First-principles data

- MnPdTe2 (space group P-3m1), -0.5% uniaxial strain along [0001]: PBEsol lattice constant a 4.136 Å, lattice constant c 5.664 Å, density 8.245 g/cm³, mean distance to the nearest neighbour 2.769 Å, shortest distance from Mn to its first shell of neighbours 2.762 Å, longest distance from Mn to its first shell of neighbours 2.832 Å
- Er2Mn3Sb3O14 (space group C2/m): PBE+U lattice constant a 12.29 Å, lattice constant b 7.327 Å, lattice constant c 7.254 Å, β of the conventional cell 123.8 °
- ordered Hg0.5Zn0.5Se (space group R3m), -2% biaxial strain in the (0001) plane: PBEsol lattice constant a 4.066 Å, lattice constant c 20.87 Å, density 7.067 g/cm³, mean distance to the nearest neighbour 2.481 Å, shortest distance from Zn to its first shell of neighbours 2.423 Å, longest distance from Zn to its first shell of neighbours 2.468 Å
- ordered Hf0.5Ti0.5N (space group P-6m2): PBEsol lattice constant a 2.978 Å, lattice constant c 5.548 Å, density 9.912 g/cm³, mean distance to the nearest neighbour 2.192 Å, shortest distance from N to its first shell of neighbours 2.175 Å, longest distance from N to its first shell of neighbours 2.244 Å
- ordered In0.4Ga0.6Sb (space group R3m), +1% biaxial strain in the (0001) plane: PBE lattice constant a 4.563 Å, lattice constant c 55.05 Å, density 5.258 g/cm³, mean distance to the nearest neighbour 2.736 Å, shortest distance from Ga to its first shell of neighbours 2.693 Å, longest distance from Ga to its first shell of neighbours 2.762 Å
- Al6P5As (space group P-4m2), at 3 GPa: PBEsol lattice constant a 3.851 Å, lattice constant c 16.32 Å, density 2.687 g/cm³, mean distance to the nearest neighbour 2.353 Å, shortest distance from P to its first shell of neighbours 2.348 Å, longest distance from P to its first shell of neighbours 2.349 Å
- WMo2Pt6 (space group C2/m), -1.6% uniaxial strain along [001]: PBEsol lattice constant a 9.168 Å, lattice constant b 2.763 Å, lattice constant c 11.23 Å, density 19.30 g/cm³, mean distance to the nearest neighbour 2.701 Å, shortest distance from Pt to its first shell of neighbours 2.688 Å
- NbVO4 (space group I4_1md), -1.5% uniaxial strain along [001]: PBEsol lattice constant a 6.654 Å, lattice constant c 5.799 Å, density 5.377 g/cm³, mean distance to the nearest neighbour 1.948 Å, shortest distance from V to its first shell of neighbours 1.952 Å, longest distance from V to its first shell of neighbours 1.994 Å